Simulation summary

Calculations on the (0001) surface of ZrCu2P2 (P-3m1) with r2SCAN+rVV10 yield a work function Φ of 4.57 eV.
Calculations on a (001) slab of BaYBi (I4/mmm, #139) with PBE yield a work function Φ of 1.84 eV.